r²SCAN+U gives Sr16Cu8O23 (space group #2) a net spin moment of 0.00 μ_B/atom. DFT-r2SCAN predicts that Ca2RhCuN (space group #123) has an EFG tensor eigenvalue Vzz for Ca of -4.81 ×10²¹ V/m², a Ca quadrupolar asymmetry parameter ηQ of 0.48, a Ca quadrupolar coupling constant CQ (absolute value) of 4.74 MHz, a maximum calcium nuclear quadrupole resonance (NQR) frequency of 0.993 MHz, an EFG tensor eigenvalue Vzz for Rh of -15.3 ×10²¹ V/m² and a Rh quadrupolar asymmetry parameter ηQ of 0.00. DFT-r2SCAN gives Zn2Ga3Al4 (space group #12) a 3p orbital population per Al atom (occupied states) of 2.1 and an Al 3p-band center vs. EF (occupied states) of -4.75 eV. r²SCAN+U gives Rb2Co3AcF12 (space group #148) a Co magnetic moment of 2.83 μB. DFT-r2SCAN predicts that Na2SrThF8 (space group #119) has a mean atomic volume of 14.8 A^3/atom. DFT-r2SCAN predicts that La3B4 (space group #71) has a heat of formation of -0.39 eV/atom. DFT-r2SCAN predicts that BaGdSi4N7 (space group #186) has an average gadolinium spin moment with its induced spin polarisation included of 7 μB. DFT-r2SCAN gives BaAcGa3O7 (space group #35) a mean atomic volume of 15.5 A^3/atom. DFT-r2SCAN predicts that Co4SbAs3 (space group #6) has a compression modulus of 117 GPa. DFT-r2SCAN gives SrMg9Pt2 (space group #141) a ħω_p of 3.34 eV, a Fermi-surface rms average of vF of 3.97 ×10⁵ m/s, a ρλ of 19.1 ×10⁻¹⁶ Ω m², an ωp,min of 3.08 eV, a maximum Drude plasma frequency of 3.47 eV and a product of bulk resistivity and mean free path (ρ0λ) along the optimal axis of 17.8 ×10⁻¹⁶ Ω m². r²SCAN+rVV10 gives RbInSb (space group C2/m) a calculated spin-orbit-corrected direct band-gap energy of 0.47 eV. r²SCAN+rVV10 shifted to the HSE06 gap gives LiI2Br (space group #1) a calculated E_onset − Eg of 0.51 eV, a threshold energy for direct absorption of 10 per micrometer of 2.59 eV, a 589 nm absorption coefficient due to k-conserving transitions of 0.068 per μm and an ideal solar cell efficiency for a 0.5 μm thick absorber with direct absorption only of 12.5 %.